| Formula | Symmetry | System | Functional | Remark | Result |
|---|---|---|---|---|---|
| Ba6Zn3InGe4 | C2 | - | HSE06 hybrid DFT | - | electronic density of states near the Fermi level (within about 0.4 eV) 0.430 states/eV per atom |
| S2Se3Sn6 | C2/m | - | r2SCAN meta-GGA | - | atomic volume 26.5 Å3/atom |
| MnNiSn | F-43m | - | DFT (PBEsol) | - | θ_D from the mean sound velocity 311.7 K |
| Co2Fe3Pt4 | C2/m | - | GAM | - | net magnetization 1.62 μB/atom |
| Ag2CdGeSTe3 | Ama2 | - | PET-OMat-S (machine-learned potential) | - | arithmetic mean of the Voigt and Reuss shear moduli 13.28 GPa; E_VRH 35.70 GPa; highest Γ-point phonon frequency of the simulation cell 286.2 1/cm; Poisson's ratio (Hill) 0.344; longitudinal wave speed c_L in a polycrystal 3.182 km/s; isotropic aggregate V_S 1.550 km/s |
| Ca2FN(001) surface | Fd-3m | 9.9 Å slab | N12 | - | electron affinity (EA) 1.31 eV |
| Mn5Nb4Zr | P4/mmm | - | HSE12s | - | electronic density of states near the Fermi level (within about 0.2 eV) 0.245 states/eV per atom |
| Be2MgN2(10-11) surface | P-3m1 | 9.1 Å slab | PBEsol+D3 | - | electron affinity (EA) 1.07 eV |
| Heusler AlFe2Mn | Fm-3m | Hg_Al, 1-in-8 replacement | HSE06 hybrid DFT | not the ground state | electronic density of states near the Fermi level (within about 0.4 eV) 0.434 states/eV per atom; near-E_F spin polarization -41.20 %; total spin magnetic moment of the cell 66.79 μB; largest on-site spin moment 3.213 μB |
| Co2Cu2Ni3 | I4mm | neutral Ni_Cu (next to 8 Cu and 4 Ni), 35 atoms per supercell, pure elements as reference | r2SCAN meta-GGA | - | E_f 0.09 eV |
| hexagonal GeSb4Te7 | P-3m1 | Sc_Sb (site 1 of 2), 1-in-12 replacement | r2SCAN+rVV10 | - | a 4.265 Å; c lattice constant 24.02 Å; mean dopant–neighbour distance over the 6 closest atoms 2.966 Å; change in cell volume per atom 0.254 % |
| BiK3O9Ta2 | P-3m1 | W_Ta, 1-in-4 replacement | DD-RSH-CAM | - | computed E_LUMO − E_HOMO 1.300 eV; total spin magnetic moment of the cell 0.999 μB; largest on-site spin moment 0.262 μB |
| hexagonal YGaO3 | P63cm | C substituting for Ga, 1 in 6 | r2SCAN+rVV10 | - | substitution energy 5.88 eV |
| Ru3Pt2Ag | Cm | (010) surface, 4.1 Å film | HSE06 hybrid DFT | - | computed energy band gap 0.00 eV |
| Cd3S2Te3Zn2(100) surface | Imm2 | 8.6 Å slab | DFT (PBEsol) | - | computed energy band gap 1.14 eV |
| NbO5Ta(010) surface | P21/m | 9.6 Å slab | HSE06@PBE | - | computed smallest direct gap 4.109 eV |